lanthanum oxide in #62, -1% biaxial strain in the (100) plane / DFT-HSE06 / theoretical smallest direct gap: 4.074 eV [observed: La2O3 (C-form, Ia-3): optical gap 5.6 eV (film, onset of strong absorption, UV absorption edge)]
LiAgC2N2 in R-3m / DFT-PBEsol / elastic constant C13: 18.23 GPa / elastic constant C33: 190.0 GPa / elastic constant C44: 1.44 GPa / median energy of the optical transitions: 5.668 eV / Poisson's ratio (Hill average): 0.368
C<sub>4</sub>H<sub>6</sub>N<sub>4</sub>O<sub>3</sub>Se<sub>2</sub> in #2 / HSE06+D3(BJ) / electron effective mass: 2.59 m_e
Hf2 Se6 Ti1 in #12, +0.5% uniaxial strain along [010] / rev-vdW-DF2 / volume: 23.8 Å³/atom
Al1 K1 Se2 in #122, at 2 GPa / mTASK / theoretical smallest direct gap: 5.442 eV
Ba2IrO4 in I4/mmm, +1.6% biaxial strain in the (100) plane, other dimensions held / DFT-PBEsol / density of states within about 0.2 eV of the Fermi level: 0.533 states/eV per atom / energy relative to the unstrained cell: 6.410 meV/atom / mean in-plane stress, positive in tension: 4.008 GPa
Ge1 Ir1 Rh1 Sc3 in #139 / DFT-PBEsol / volume: 17.0 Å³/atom
Cd2 Hg2 Mg1 Te5 in #44, +3% biaxial strain in the (001) plane / GW (G₀W₀@r²SCAN) / theoretical band gap: 0.82 eV